DFT-PBEsol run on rhombohedral TaV₂C₂ in R3̄m, rhombohedral, on the lattice of HfV2C2 finished: min. optical phonon freq. at Γ (imag. as negative) = 160.3 cm-1
DFT-HSE06 run on cubic ScNi₄Au in F4̄3m, cubic, +3.6% uniaxial strain along [111] finished: min. optical phonon freq. at Γ (imag. as negative) = 105.3 cm-1
DFT-PBEsol run on rhombohedral Rb₂Cs₂HgP₂ in R3̄m, rhombohedral finished: min. optical phonon freq. at Γ (imag. as negative) = 36.43 cm-1
DFT-r2SCAN run on NaSr2LaSe4 in P2/m finished: min. optical phonon freq. at Γ (imag. as negative) = 64.18 cm-1